[rev-vdW-DF2] C–H bond scission of adsorbed CH to C* and H* on Mo(110): C-H bond length in the transition state (breaking bond) = 1.53 Å, ν‡ (magnitude of the imaginary frequency, fixed slab) = 977 cm⁻¹, Q_ads^TS (Bader, net) = -1.29 e, zero-point energy correction to the forward activation energy = -0.12 eV
[rev-vdW-DF2] *CH3OH → *CH2OH + *H on theta-CuAl2(001) (Al-terminated): C-H bond length in the transition state (breaking bond) = 1.48 Å, ν‡ (magnitude of the imaginary frequency, fixed slab) = 1189 cm⁻¹, Q_ads^TS (Bader, net) = -1.01 e, zero-point energy correction to the forward activation energy = -0.19 eV